In3AsS2 (space group Immm, no. 71) by MS-PBEl → computed E_gap 0.00 eV
Ga3N2As (space group P3m1, no. 156), under biaxial strain of -2% in the (10-10) plane by HSE → computed E_gap 0.00 eV
NaMnCl3 (space group R-3, no. 148), under biaxial strain of -3% in the (11-20) plane by HSE → computed E_gap 5.24 eV
beta-MoGe2 (space group I4/mmm, no. 139), uniaxial [100] strain of -1.2% by HSE → computed E_gap 0.00 eV; vs measured: unstrained MoGe2 (phase not stated): band gap 0 eV (metallic, no gap)